formation of CH₃C(O)CHC(CH₂)O* and H* from acac* on the Ru(0001) slab, acac: acetylacetonate
functional: RPBE//rev-vdW-DF2
remark: not checked against measurements
reaction energy E_rxn, non-interacting separate adsorbates: -0.41 eV